Simulation summary

alpha-Al2O3 (R-3c), interstitial Rh, charge +1, spin 1, about S6 symmetry by r2SCAN on HSE06 geometries => total spin-up minus spin-down population of the Al atoms -0.02 electrons, total spin-up minus spin-down population of the O atoms 0.54 electrons, total spin-up minus spin-down population of the Rh atoms 1.48 electrons
wurtzite AlN (P63mc), Ge on Al's site next to S on N's site, charge -1, spin 1/2, about Cs symmetry by PBEsol on HSE06 geometries => total spin-up minus spin-down population of the Al atoms 0.27 electrons, total spin-up minus spin-down population of the Ge atoms 0.37 electrons, total spin-up minus spin-down population of the N atoms 0.24 electrons, total spin-up minus spin-down population of the S atoms 0.13 electrons